DFT results

RPBE ΔSCF on r2SCAN+rVV10 geometries gives a surface Si atom (bonded to 4 Ni and Si, and to Cl of the adsorbate; 0.1 Å above the adsorbate-free surface's top heavy atom; one of 2 alike) beside reacted WCl5 (split into Cl4W (on Ni and Si) and Cl (on Si)) on clean NiSi(010) surface (indexed in Pnma with b as the shortest axis) (surface concentration Γ = 0.89 nm⁻²) (remark: its lab check passed, but had no case like this; the thin slab distorts; the surface is metastable, as it has a lower form; other products may be lower) a core-level Si 2p3/2 binding energy (from the Fermi level, calibrated to one measured line) of 99.88 eV and a core-level Si 2p3/2 binding-energy shift (relative to the substrate's own line) of 0.21 eV.